{"formula": "ordered Hf0.5Zr0.5O2", "sg": "Pc", "case": "substitutional gallium impurity at the hafnium site complexed with a hydrogen interstitial, polar orthorhombic phase, Hf and Zr in alternate (001) planes, charge -2, atom: Hf with 1 H at 1.98 Å and 7 O at 2.06 to 2.47 Å, 2.0 Å from the defect", "xc": "DFT (r2SCAN)", "Hf Bader charge q (ground state) [e]": 2.59, "change in Hf Bader charge relative to the perfect crystal [e]": -0.08}
{"formula": "pair of neutral Cs and Hg atoms in vacuum", "case": "head-on impact, CM-frame energies, lowest electronic state obtained", "xc": "scalar-relativistic r²SCAN", "remark": "not checked against measurements", "closest-approach distance at 1000 eV [Å]": 0.785, "closest-approach distance at 3000 eV [Å]": 0.577}
{"formula": "InGaZnO4 in the amorphous state", "case": "In atom (bonded to 6 O at 2.09 to 2.60 Å), quenched, defect-free, sample ID 2", "xc": "LAK on r²SCAN geometries", "remark": "such values missed their lab check, which had only other elements; a learned potential made the glass", "¹¹⁵In NQCC (C_Q) [MHz]": 123}
{"formula": "HfSiO4 in the amorphous state", "case": "reaction Hf-O + H2 → Hf-H + H-O of one molecule with one Hf-O bond, attack at Hf 7-fold coordinated by O, leaving O 2-fold coordinated by Hf with a 122° bond angle, one 1.94 Å bond chosen for low TS and product energies", "xc": "transition-state theory on r²SCAN+rVV10", "remark": "not checked against measurements; a learned potential made the glass; other bonds change too; may be several orders of magnitude too high; the search is unsure in glasses with a metal; the attacked bond doesn't fully break; no tunnelling or back reaction", "lg k at 25 °C (rate constant k in s⁻¹, reactant molecule already beside the bond)": 2.6, "log10 of the reaction rate per bond in s⁻¹ at 25 °C, in equilibrium with the gas at 1 bar": -11.5}
{"formula": "amorphous Ta2O5 with 4.7 OH per nm²", "case": "reaction O-H* + Ru(EtCp)(NC4H4) → O-Ru(EtCp)* + pyrrole (Ru(EtCp)(NC4H4) = (ethylcyclopentadienyl)(pyrrolyl)ruthenium), 1.27 nm² cell, gas at 10 Pa", "xc": "transition-state theory on optB88-vdW//r²SCAN+rVV10", "remark": "r2SCAN+rVV10 missed its lab check on sticking probabilities; a lower path may exist; one patch of a glass that a learned potential made; the slab has a lower form", "Arrhenius activation energy referenced to the adsorbed state at 250 °C [eV]": 1.18, "log10 of the rate constant from the adsorbed state in s⁻¹ at 250 °C": 1.7, "log k_b (base 10, backward reaction, s⁻¹) at 250 °C": 9.4, "log10 of the reaction probability at 250 °C": -0.1}
{"formula": "Zn7Ta6", "sg": "R-3m", "xc": "optB88-vdW//rev-vdW-DF2", "remark": "not checked against measurements", "Δ_fH at T = 298 K within the harmonic approximation [eV per atom]": -0.071}
{"formula": "copper dialuminide (CuAl2)", "sg": "I4/mcm", "case": "freestanding 1.84 nm (110) film, ordered hydrogen adsorption at 4.9 atoms/nm² on the upper face of a slab of 17 atomic planes, each side ending in Al initially 1.35 Å from the Al plane beneath, conduction along [001] at 300 K", "xc": "DFT (r2SCAN)", "remark": "not checked against measurements", "width-normalised Sharvin conductance G_Sh/W [G₀/nm]": 15.9, "specific ballistic conductance G_b/A [×10¹⁵ S/m²]": 0.669, "ballistic conductance per unit area normalised by its bulk value": 0.600, "bulk-normalized conductivity (CRTA, same τ as bulk)": 0.445, "G_bal/G_bal,clean along the same crystal direction": 0.815}
{"formula": "4H-silicon carbide", "case": "carbon self-interstitial, lowest formation energy configuration for each q", "xc": "hybrid DFT (HSE06)", "remark": "not checked against measurements", "algebraically smallest eigenvalue of P_ij, the elastic dipole tensor, in the +2 charge state with E_F at the valence-band edge (positive if the crystal expands) [eV]": 8.6, "intermediate principal value of the elastic dipole tensor (positive = expansive) for charge state +2, Fermi level at the VBM [eV]": 15.8, "most positive principal value of the elastic dipole tensor for charge state +2, Fermi level pinned at the VBM (positive for an expansive defect) [eV]": 23.9}
{"formula": "ligand-exchange pathway from IrH(CO)4 + Al(CH3)3 to Ir(CH3)(CO)4 + AlH(CH3)2 in the gas phase", "xc": "CCSD(T)//ωB97X-D3(BJ)", "remark": "not checked against measurements", "ΔH of reaction at 298 K [kJ mol⁻¹]": 69.7}
{"formula": "a-In–Ga–Zn–O with cation ratio In:Ga:Zn = 5:1:3", "case": "O atom (bonded to 3 In and 1 Zn; 3.26 Å from the defect) at an O vacancy (charge +2; the missing O was bonded to 1 In, 1 Ga and 2 Zn; nearest metals Zn at 2.0 Å, Zn at 2.3 Å, In at 2.6 Å, Ga at 2.9 Å and Ga at 3.2 Å)", "xc": "LAK on r²SCAN geometries", "remark": "such values missed their lab check; a learned potential made the glass; includes a lasting rearrangement of the glass", "electric quadrupole coupling constant C_Q of the O-17 nucleus [MHz]": 2.25}
{"formula": "C", "sg": "Fd-3m", "case": "interstitial Co, charge -1, no free-carrier scattering, 1e20 defects/cm³", "xc": "HSE06 (partly with r²SCAN force constants) + T-matrix and Boltzmann transport", "remark": "the same calculation in r2SCAN missed its lab check on dopants that give free carriers; from a small supercell, whose images affect the defect strongly", "average phonon-defect scattering rate at 4 THz due to force-constant changes only [ns⁻¹]": 2.6, "average phonon-defect scattering rate at 6 THz due to force-constant changes only [ns⁻¹]": 20, "average phonon-defect scattering rate at 8 THz due to force-constant changes only [ns⁻¹]": 120, "average phonon-defect scattering rate at 12 THz due to force-constant changes only [ns⁻¹]": 280, "average phonon-defect scattering rate at 16 THz due to force-constant changes only [ns⁻¹]": 230, "average phonon-defect scattering rate at 24 THz due to force-constant changes only [ns⁻¹]": 170}
{"formula": "a single Ir adatom on β-Si3N4(0001) with 6.0 Si-H and 6.0 NH per nm²", "case": "including any reaction with the surface", "xc": "HSE06+D3(BJ)//r²SCAN+rVV10", "remark": "the same calculation in r2SCAN+rVV10 missed its lab check; it reacts with the surface, and a lower structure may well be missing", "binding energy relative to the free atom (positive = bound) [eV]": 3.98}
{"formula": "bare (100) face of TiN", "case": "tricarbonyl(trimethylenemethane)ruthenium adsorbed on a full inhibitor layer of CF3COOH (bound by CF3COOH → C2O2F3* + ½ H2; 5.6 per nm²), less one molecule per cell,, surface cell area 1.78 nm²", "xc": "rev-vdW-DF2//r²SCAN+rVV10", "remark": "not checked against measurements; its electronic state is in doubt", "molecular adsorption energy (negative if bound) [eV]": -0.48}
{"formula": "SiH2OH(a) → SiHOH(a) + H(a) on the Mo(111) facet", "xc": "harmonic transition-state theory on rev-vdW-DF2", "remark": "this method missed its lab check on barriers", "decadic logarithm of the forward rate coefficient in s⁻¹ at 200 °C": 10.9, "decadic logarithm of the forward rate coefficient in s⁻¹ at 300 °C": 11.3, "decadic logarithm of the forward rate coefficient in s⁻¹ at 400 °C": 11.6, "log10(k_rev/s⁻¹) at 300 °C, per site at unit coverages": 9.1}
{"formula": "tetragonal ZrO2 in P42/nmc with Si at 6.25% of the cation sites and uncompensated O vacancies at 3.12% of the O sites", "case": "fully relaxed, single Zr30Si2O62 SQS", "xc": "r²SCAN+rVV10", "Si effective coordination number": 4.0, "d_mean(Si), bond length [Å]": 1.673, "Zr effective coordination number": 6.4, "d_mean(Zr), bond length [Å]": 2.146, "O effective coordination number": 3.0, "d_mean(O), bond length [Å]": 2.080}
{"formula": "one He atom on free-standing pristine monolayer 1T-HfS2", "xc": "r²SCAN+rVV10", "remark": "r2SCAN+rVV10 missed its lab check on the few such cases measured; bonds of the sheet break open", "permeation transition-state energy relative to the gas phase [eV]": 3.49, "energy difference between the permeation transition state and the physisorbed state [eV]": 3.50}
{"formula": "tin atom replacing tellurium in a free-standing 2H-MoTe2 monolayer", "xc": "hybrid DFT (HSE06)", "remark": "the spin is unsure; such sites, shapes and spins missed their lab check", "net magnetic moment from spin at q = 0 [μ_B]": 2}
{"formula": "MoO2N* decomposition to MoON* + O* over Mo/N-terminated β-Mo2N(001)", "xc": "rev-vdW-DF2", "remark": "this method missed its lab check", "activation barrier relative to the adsorbed reactant [eV]": 1.13}
{"formula": "the gas-phase dissociation InH3(py)⁺ (in loosely held pieces) → InH3⁺ (as loosely held pieces) + pyridine", "case": "py: pyridine", "xc": "ωB97M-V//ωB97X-D3(BJ)", "remark": "not checked against measurements", "0 K dissociation energy [eV]": 3.03}
{"formula": "HfO2", "sg": "Pca21", "case": "Re on Hf's site", "xc": "DD-RSH-CAM", "nearest-neighbour Re–O distance, charge state 0 [Å]": 1.98, "Re off-site displacement, q = 0 [Å]": 0.27, "nearest-neighbour Re–O distance, charge state -1 [Å]": 2.01, "Re off-site displacement, q = -1 [Å]": 0.40, "nearest-neighbour Re–O distance, charge state -2 [Å]": 2.08, "Re off-site displacement, q = -2 [Å]": 0.52}
{"formula": "bare NiSi(010), in the setting Pnma, whose b is the shortest axis", "case": "surface Ni atom (bonded to 4 Si, and to Cl of the adsorbate; 0.2 Å above the adsorbate-free surface's top heavy atom) beside reacted TaCl5 (split into Cl3Ta (on Ni and Si) and 2 × Cl (on Si)), coverage 0.89 per nm²", "xc": "RPBE ΔSCF on r²SCAN+rVV10 geometries", "remark": "its lab check passed, but had no case like this; the thin slab distorts; the surface is metastable, as it has a lower form; its calibration, in a metal, may not carry over; other products may be lower", "Ni 2p3/2 BE (vs. E_F, one-point calibration to experiment) [eV]": 852.85}
{"formula": "otherwise H-saturated Ge(001)(2×1)", "case": "reaction SiH2Cl* → SiH* + HCl(g) (elimination from an adsorbed fragment; the group's Cl leaves with one of its own H atoms) at the two atoms of one dimer (Ge-SiH2Cl and Ge-H), 2.56 nm² supercell", "xc": "rev-vdW-DF2//r²SCAN+rVV10", "remark": "not checked against measurements", "ΔE_rxn (separated products) [eV]": 2.54, "energy change of reaction up to the adsorbed products [eV]": 2.30, "energy required to desorb the gaseous product [eV]": 0.24}
{"formula": "fifth transition state in the aqueous cleavage of the Ti-O bond of Ti(OH)2F-OTi(OH)3 (a cluster model of TiO2) by H2O2 (keeping its O-O bond)", "case": "3 further explicit waters, etchant at 1 mol/L, a path on which the metal first binds the new group; at this point: Ti-O breaks", "xc": "ωB97M-V/SMD//B3LYP-D4", "Wiberg bond index (WBI) for the Ti-O bond to the departing group": 0.08, "IAO partial charge of the central Ti [e]": 1.49, "leaving O atom charge (IAO) [e]": -0.81}
{"formula": "gaseous WOF2", "xc": "PBE0-D3(BJ)", "permanent dipole moment [D]": 1.37, "orbital energy of the HOMO, ε_HOMO [eV]": -7.03, "calculated ΔE_HOMO-LUMO [eV]": 3.88, "vibrational energy at 0 K [kJ mol⁻¹]": 18.3, "standard molar entropy at 298 K [J/(mol K)]": 310}